{"compound": "BaLa₂RuO₆", "space_group": "R-3", "system": "Hf atom occupying a La lattice site, 1 of 8 replaced", "method": "r²SCAN", "total magnetic moment per cell [μB]": 6.995, "largest atomic spin magnetic moment [μB]": 1.475}
{"compound": "EuAl3B4O12", "space_group": "R32", "system": "N substituting for O (site 2 of 3), 1 in 24", "method": "HSE06", "total magnetic moment per cell [μB]": 11, "largest atomic spin magnetic moment [μB]": 5.963}
{"compound": "NbV3O8", "space_group": "Cm", "system": "Fe substituting for V (site 2 of 3), 11.1% Fe", "method": "HSE12", "total magnetic moment per cell [μB]": 13, "largest atomic spin magnetic moment [μB]": 3.452}
{"compound": "Ta₂SnO₆", "space_group": "C2/c", "system": "vanadium atom occupying a Sn lattice site, 1 of 4 replaced", "method": "r²SCAN", "total magnetic moment per cell [μB]": 3, "largest atomic spin magnetic moment [μB]": 2.183}
{"compound": "Fr₂CuF₆", "space_group": "Fm-3m", "system": "Zn atom occupying a Cu lattice site, 1 of 4 replaced", "method": "r²SCAN+rVV10", "total magnetic moment per cell [μB]": 1, "largest atomic spin magnetic moment [μB]": 0.507}
{"compound": "thortveitite (Sc2Si2O7)", "space_group": "C2/m", "system": "Fe substituting for Sc, 1 in 8", "method": "r²SCAN", "total magnetic moment per cell [μB]": 5, "largest atomic spin magnetic moment [μB]": 4.117}
{"compound": "In2GaPAs2", "space_group": "Pm", "system": "Sn substituting for As (site 4 of 4), 1 in 8", "method": "LDA", "remark": "doubtful", "total magnetic moment per cell [μB]": 0.165, "largest atomic spin magnetic moment [μB]": 0.052}
{"compound": "PdSe₆Br₂", "space_group": "P-1", "system": "Te atom occupying a Br lattice site, 1 of 6 replaced", "method": "r²SCAN+D3(BJ)-ATM", "total magnetic moment per cell [μB]": 1, "largest atomic spin magnetic moment [μB]": 0.275}
{"compound": "IrCo₆Pt", "space_group": "P-6m2", "system": "neutral N interstitial defect, 24 atoms/cell", "method": "HSE06", "remark": "doubtful: the cells may be in different spin or electronic states, so their differences needn't come from the stated change", "total magnetic moment per cell [μB]": 40.55}
{"compound": "CaF2", "space_group": "Fm-3m", "system": "Cu substituting for Ca, 1 in 16", "method": "PBEsol+D3(BJ)", "total magnetic moment per cell [μB]": 1, "largest atomic spin magnetic moment [μB]": 0.714}
{"compound": "RbKMnF₆", "space_group": "F-43m", "system": "neutral Rb-site vacancy, 36 atoms/cell", "method": "PBEsol", "total magnetic moment per cell [μB]": 11, "largest atomic spin magnetic moment [μB]": 2.279}
{"compound": "RbKI₂O₆", "space_group": "Pm", "system": "neutral H interstitial defect, 30 atoms/cell", "method": "r²SCAN+D3(BJ)-ATM", "total magnetic moment per cell [μB]": 1, "largest atomic spin magnetic moment [μB]": 0.762}
{"compound": "Rb2LiAlH6", "space_group": "Fm-3m", "system": "Ba substituting for Rb, 1 in 8", "method": "BLYP+D3", "remark": "doubtful", "total magnetic moment per cell [μB]": 0.373, "largest atomic spin magnetic moment [μB]": 0.021}
{"compound": "SrTiF₅", "space_group": "C2/c", "system": "neutral Ti-site vacancy, 28 atoms/cell", "method": "mBEEF", "total magnetic moment per cell [μB]": 0.003, "largest atomic spin magnetic moment [μB]": 0.000}
{"compound": "Li2CoSnS4", "space_group": "Pc", "system": "Sb substituting for Co, 1 in 4", "method": "r²SCAN+rVV10", "total magnetic moment per cell [μB]": 8, "largest atomic spin magnetic moment [μB]": 2.440}
{"compound": "Hg₃Zn₅FeSe₉", "space_group": "P3", "system": "dopants on mutually distant sites", "method": "MS-PBEl", "total magnetic moment per cell [μB]": 8.001, "largest atomic spin magnetic moment [μB]": 3.423}
{"compound": "Ga₅AlAs₃Sb₃", "space_group": "Pm", "system": "Fe atom occupying a Ga lattice site (site 3 of 5), 1 of 10 replaced", "method": "LDA", "remark": "doubtful: the moment doesn't fit the electron count, so bands are partly filled on this k-mesh", "total magnetic moment per cell [μB]": 3.221, "largest atomic spin magnetic moment [μB]": 2.633}
{"compound": "ordered In₀.₅Al₀.₅P", "space_group": "Pm", "system": "Pb atom occupying an In lattice site (site 3 of 3), 1 of 6 replaced", "method": "r²SCAN", "remark": "doubtful", "total magnetic moment per cell [μB]": 0.111, "largest atomic spin magnetic moment [μB]": 0.020}
{"compound": "K₂Li₂SSe", "space_group": "P4mm", "system": "P atom occupying a S lattice site, 1 of 4 replaced", "method": "PBEsol", "total magnetic moment per cell [μB]": 1, "largest atomic spin magnetic moment [μB]": 0.454}
{"compound": "wurtzite ZnS", "space_group": "P63mc", "system": "Ir substituting for Zn, 1 in 18", "method": "r²SCAN", "total magnetic moment per cell [μB]": 3, "largest atomic spin magnetic moment [μB]": 1.550}
{"compound": "Hf₃Zr₂S₆Se₄", "space_group": "P3m1", "system": "neutral Se-site vacancy (site 3 of 4), 45 atoms/cell", "method": "rVV10", "total magnetic moment per cell [μB]": 1.927, "largest atomic spin magnetic moment [μB]": 0.299}
{"compound": "Tl₂MnGeCl₆", "space_group": "R-3", "system": "neutral Cl self-interstitial, 30 atoms/cell", "method": "PBEsol", "remark": "not the ground state", "total magnetic moment per cell [μB]": 14, "largest atomic spin magnetic moment [μB]": 4.221}
{"compound": "Ba6S5Te", "space_group": "C2/m", "system": "Sb substituting for Te, 1 in 4", "method": "PBEsol", "total magnetic moment per cell [μB]": 1, "largest atomic spin magnetic moment [μB]": 0.537}
{"compound": "Sn₂NiF₆", "system": "Pt atom occupying a Ni lattice site in a sheet, 1 of 4 replaced", "method": "PBEsol", "total magnetic moment per cell [μB]": 8, "largest atomic spin magnetic moment [μB]": 1.661}
{"compound": "Mg₂Co₃CuO₈", "space_group": "R3m", "system": "Ir atom occupying a Co lattice site, 1 of 6 replaced", "method": "PBEsol", "remark": "doubtful: the moment doesn't fit the electron count, so bands are partly filled on this k-mesh", "total magnetic moment per cell [μB]": 2.317, "largest atomic spin magnetic moment [μB]": 0.352}
{"compound": "strontium tungsten oxide", "space_group": "C2/c", "system": "Ag atom occupying a Sr lattice site, 1 of 4 replaced", "method": "LDA", "total magnetic moment per cell [μB]": 1, "largest atomic spin magnetic moment [μB]": 0.372}
{"compound": "Ba5Ta4O15", "space_group": "P-3m1", "system": "Na substituting for Ta (3-fold site), 1 in 4", "method": "SCAN", "total magnetic moment per cell [μB]": 4, "largest atomic spin magnetic moment [μB]": 0.946}
{"compound": "BaNi₂P₂O₈", "space_group": "R-3", "system": "Ge atom occupying a P lattice site, 1 of 8 replaced", "method": "BEEF-vdW", "remark": "not the ground state", "total magnetic moment per cell [μB]": 15, "largest atomic spin magnetic moment [μB]": 1.594}
{"compound": "Ti2WAgAl8", "space_group": "P4mm", "system": "Cd substituting for Al (next to 8 Al and 4 W), 1 in 16", "method": "r²SCAN", "remark": "doubtful: two programs disagree under PBEsol", "total magnetic moment per cell [μB]": 0.000}
{"compound": "B₄PAs₂Sb", "space_group": "R3m", "system": "neutral As-site vacancy (site 1 of 2), 32 atoms/cell", "method": "PBEsol", "total magnetic moment per cell [μB]": 1}
{"compound": "titanite-type CaGe₂O₅", "space_group": "C2/c", "system": "Ir atom occupying a Ca lattice site, 1 of 4 replaced", "method": "LDA", "total magnetic moment per cell [μB]": 1.001, "largest atomic spin magnetic moment [μB]": 0.728}
{"compound": "InAlAsSb", "space_group": "P3m1", "system": "neutral antisite In on the As sublattice, 36 atoms/cell", "method": "r²SCAN", "remark": "doubtful", "total magnetic moment per cell [μB]": 0.250, "largest atomic spin magnetic moment [μB]": 0.025}